DFT results

Ni2In3 (space group P-3m1) by PBEsol -> lattice constant a 4.353 Å, lattice parameter c 5.278 Å; vs experiment: a = 4.39, c = 5.3 Å (δ', D5_13)